At the PBEsol level, YNb₁₇C₉ in #160 shows a density of states within about 0.4 eV of the Fermi energy of 0.561 states/eV per atom.
According to r²SCAN+rVV10, a (0001)-oriented NbNi₃ surface in #194 (6.4 Å slab) has a work function φ of 4.94 eV.
At the HSE06 level, Mo₂MnCr₂Fe in #12 shows a theoretical bandgap energy of 0.00 eV.
According to r²SCAN+D3(BJ)-ATM, a neutral Se_S center (site 3 of 4) in W₃VS₄Se₄ in #156 (36-atom simulation cell, with respect to the elemental phases) has a formation energy E_f of 0.51 eV.
At the r2SCAN level, a neutral Sc vacancy in a sheet of ScTe3 (32-atom cell) (remark: doubtful) shows a work function φ of 4.99 eV.
According to r²SCAN+SOC, the (110) surface of Pd5Au4Bi in P4/mmm (9.5 Å film) has a theoretical bandgap energy of 0.00 eV.
According to HSE06, a (100)-oriented Sr₂In₂O₅ surface in #12 (4.8 Å slab) has a surface energy σ of 0.56 J m-2.
At the BEEF-vdW level, Hf3AuCu2Zn3 in P-62m shows a density of states within about 0.2 eV of the Fermi energy of 0.685 states/eV per atom.
At the PBEsol level, a (101̄0)-oriented hexagonal uranium(V,VI) oxide surface (5.9 Å slab) shows a maximum local spin moment of 0.967 μB.
At the HSE12 level, a (100)-oriented MnCoGa surface in #107 (7.4 Å slab) (remark: doubtful: it includes the strain energy of another functional's geometry) shows a surface energy σ of 1.67 J m-2.
At the r²SCAN0 level, ScIn₅N₆ in #156 shows a theoretical largest eigenvalue gap in the neighborhood of the Fermi level of 2.137 eV and a theoretical energy gap between occupied and unoccupied states of 2.137 eV.
According to r2SCAN, a Na_Si center (site 6 of 7) in 21R-silicon carbide (3.57% Na substitution) has an a of 3.085 Å, a lattice constant c of 53.17 Å, a mean dopant-site bond length (CN = 4) of 2.344 Å and a ΔV/V (per-atom volumes) of 1.123 %.
At the HSE06 level, a (110) surface slab of TiNiCuAl (ca. 8 Å thick, outermost aluminum exchanged for iridium) shows a density of states within about 0.2 eV of the Fermi energy of 0.528 states/eV per atom.
At the WC level, a neutral V_Nb center (site 1 of 2) in TaNb₂MoS₈ in #25 (24-atom simulation cell, with respect to the elemental phases) (remark: doubtful: it includes the strain energy of another functional's geometry) shows a formation energy E_f of 5.91 eV.
According to HSEsol, the (100) surface of MgCdZn2O4 in I-4m2 (6.6 Å film) has a theoretical minimum direct band gap of 2.889 eV.
According to r2SCAN, a vanadium atom occupying a Cr lattice site in CrRu₂Sn in #166 (substitution level 1/8) has a degree of spin polarisation around E_F of 11.48 %, a net magnetic moment of the simulation cell (spin only) of 2.309 μB and a maximum local spin moment of 2.748 μB.
At the r2SCAN level, a Ta_V center (next to 8 Mo and 6 V) in VMo in #59 (25% Ta substitution) shows a density of states within about 0.4 eV of the Fermi energy of 0.802 states/eV per atom.
According to HISS, chromium sulfide chloride in #156 has a maximum local spin moment of 3.043 μB.
According to r2SCAN, a (112̄0)-oriented Y₃ScC₂Se₂ surface in #156 (9.1 Å slab) has an E_vac − E_VBM of 3.86 eV.
According to HSEsol, a (101̄0)-oriented MnFeSi surface in #189 (16.4 Å slab) (remark: doubtful) has a work function φ of 4.41 eV.
At the HSE06 level, the (11-20) surface of Ca3InO in P63/mmc (13.7 Å film) shows a work function φ of 3.38 eV.
According to MS0, CdHg₃STe₃ in #38 has a theoretical energy gap between occupied and unoccupied states of 0.000 eV.
At the r2SCAN level, Cs₃KRb₂S₆ in #44 shows a bulk modulus of 14 GPa.
At the PBEsol level, Ga substituting for Sn in Sc2Pd2Sn in P4/mbm (1 in 6) shows an energy of substitution of 0.48 eV.